SrGeS$_2$ in P4/mmm, no. 123 / DFT (PBEsol) / C$_{13}$: 18.49 GPa / C$_{33}$: 150.9 GPa / C$_{44}$: 18.97 GPa / ν$_H$: 0.265 / isotropic aggregate V$_P$: 5.180 km s⁻¹ / isotropic aggregate V$_S$: 2.930 km s⁻¹
Mg$_2$Sc$_2$Co in I4/mmm, no. 139 / DFT (PBEsol) / C$_{13}$: 53.14 GPa / C$_{33}$: 52.43 GPa / C$_{44}$: 48.65 GPa / magnetocrystalline anisotropy energy (positive for an easy axis): 0.001 meV/atom / magnetocrystalline anisotropy energy per unit volume (positive values favor an easy axis): 0.011 MJ/m³ / m$_L$ (most magnetic element): 0.034 μ_B
NiCo$_6$Ge in P$\bar{6}$m2, no. 187 / DFT (r2SCAN) / C$_{13}$: 107.5 GPa / C$_{33}$: 373.9 GPa / C$_{44}$: 77.09 GPa / maximum site-projected spin moment: 1.857 μ_B / m$_L$ (most magnetic element): 0.077 μ_B / ν$_H$: 0.386
RbIrS$_2$ in P$\bar{3}$m1, no. 164 / HISS / C$_{13}$: 39.34 GPa / C$_{33}$: 129.3 GPa / C$_{44}$: 34.39 GPa / ν$_H$: 0.263 / isotropic aggregate V$_P$: 4.641 km s⁻¹ / isotropic aggregate V$_S$: 2.634 km s⁻¹
1T-VSeS / r2SCAN+rVV10 / C$_{13}$: 15.10 GPa / C$_{33}$: 44.10 GPa / C$_{44}$: 14.18 GPa / ν$_H$: 0.220
EuAgAl$_3$ in I4mm, no. 107 / hybrid DFT (HSE06) / C$_{13}$: 50.29 GPa / C$_{33}$: 94.96 GPa / C$_{44}$: 43.92 GPa / maximum site-projected spin moment: 6.968 μ_B / ν$_H$: 0.251 / isotropic aggregate V$_P$: 4.634 km s⁻¹
BaSrSTe in R3m, no. 160 / DFT (LDA) / C$_{13}$: 33.56 GPa / C$_{33}$: 69.21 GPa / C$_{44}$: 37.22 GPa / ν$_H$: 0.259 / isotropic aggregate V$_P$: 4.050 km s⁻¹ / isotropic aggregate V$_S$: 2.309 km s⁻¹
Zn$_2$SbFe$_3$O$_8$ in R$\bar{3}$m, no. 166 / DFT (r2SCAN) / C$_{13}$: 111.2 GPa / C$_{33}$: 311.9 GPa / C$_{44}$: 57.94 GPa / maximum site-projected spin moment: 3.733 μ_B / ν$_H$: 0.350 / isotropic aggregate V$_P$: 6.444 km s⁻¹
OsIn$_3$ in P4$_2$/mnm, no. 136 / DFT (PBEsol) / C$_{13}$: 77.86 GPa / C$_{33}$: 138.8 GPa / C$_{44}$: 72.33 GPa / ν$_H$: 0.265 / isotropic aggregate V$_P$: 4.317 km s⁻¹ / isotropic aggregate V$_S$: 2.441 km s⁻¹
NbAg$_2$ in P6/mmm, no. 191, on the lattice of NbCu2 / DFT (r2SCAN) / C$_{13}$: 240.3 GPa / C$_{33}$: 724.4 GPa / C$_{44}$: 97.51 GPa / ν$_H$: 0.341 / isotropic aggregate V$_P$: 7.040 km s⁻¹ / isotropic aggregate V$_S$: 3.460 km s⁻¹
AgCdPS$_4$ in I$\bar{4}$, no. 82 / DFT (LDA) / C$_{13}$: 40.94 GPa / C$_{33}$: 60.24 GPa / C$_{44}$: 20.77 GPa / ν$_H$: 0.356 / isotropic aggregate V$_P$: 3.812 km s⁻¹ / isotropic aggregate V$_S$: 1.801 km s⁻¹
NbCu$_2$ in I4/mmm, no. 139 / DFT (r2SCAN) / C$_{13}$: 144.6 GPa / C$_{33}$: 210.7 GPa / C$_{44}$: 105.9 GPa / ν$_H$: 0.349 / isotropic aggregate V$_P$: 5.229 km s⁻¹ / isotropic aggregate V$_S$: 2.521 km s⁻¹